DFT results

rev-vdW-DF2 predicts that TaWSe4 in No. 187 has a ΔHf of -0.67 eV atom⁻¹.

HSE06 predicts that AgCd2AlS4 in No. 121 has a ΔHf of -0.84 eV atom⁻¹.

r2SCAN predicts that Nb6Mo5Ru in Immm has a ΔHf of -0.19 eV atom⁻¹.

r2SCAN gives YNiSi in No. 129 a ΔHf of -0.81 eV atom⁻¹.

optB86b-vdW predicts that La2BiN in P4/nmm has a ΔHf of -1.36 eV atom⁻¹.

r2SCAN+rVV10 predicts that Bi2Si3O9 in No. 176 has a ΔHf of -2.49 eV atom⁻¹.

r2SCAN gives BeSiP2 in No. 122 a ΔHf of -0.45 eV atom⁻¹.

HSE06 gives Sr6CdHf(BO3)6 in R-3 a ΔHf of -2.86 eV atom⁻¹.